Crystal, Symmetry, Case, Method, Minimum Au–P interatomic distance in charge state -1 [angstrom], "Δr(Au) from the lattice site, q = -1 [angstrom]"
zinc-blende BP, "F-43m, #216", Au_B center, HSE06, 2.22, 0.12